According to vdW-DF-cx, TaSeCl [#12] has a mass density of 7.58 g/cm³, an E_hull (compound itself excluded from the hull) of 26 meV atom⁻¹ and a Fermi-level density of states of 0.19 per eV per atom.
According to r2SCAN+D4, ScGeTe3 [#148] has a mass density of 5.29 g/cm³ and an E_hull (compound itself excluded from the hull) of -28 meV atom⁻¹.
At the r2SCAN+rVV10 level, Pd5Pt3As16 [#2] (NM calculation) shows a mass density of 8.91 g/cm³, a cohesive energy (E_coh) of 4.18 eV per atom and a Fermi-level density of states of 0.043 per eV per atom.
According to r²SCAN, MoB4 [#194] has a mass density of 5.62 g/cm³, an E_hull (compound itself excluded from the hull) of 7 meV atom⁻¹, a cohesive energy (E_coh) of 6.34 eV per atom and a Fermi-level density of states of 0.11 per eV per atom. When it is measured, the density is 6.176 g/cm³.
At the r²SCAN level, LaIr3O6 [#12] shows a mass density of 9.83 g/cm³, an E_hull (compound itself excluded from the hull) of 182 meV atom⁻¹ and a cohesive energy (E_coh) of 5.63 eV per atom.
At the r2SCAN+rVV10 level, BaNi2Ge2 [I4/mmm] shows a mass density of 6.67 g/cm³, an E_hull (compound itself excluded from the hull) of 30 meV atom⁻¹, a cohesive energy (E_coh) of 4.53 eV per atom and a Fermi-level density of states of 0.54 per eV per atom.
At the r²SCAN level, TlRh2O4 [#11] shows a mass density of 7.56 g/cm³, an E_hull (compound itself excluded from the hull) of 13 meV atom⁻¹, a cohesive energy (E_coh) of 4.37 eV per atom and a Fermi-level density of states of 0.43 per eV per atom.
According to r²SCAN, Ti3SiB4 [#187] has a mass density of 4.35 g/cm³, an E_hull (compound itself excluded from the hull) of 63 meV atom⁻¹, a cohesive energy (E_coh) of 6.41 eV per atom and a Fermi-level density of states of 0.21 per eV per atom.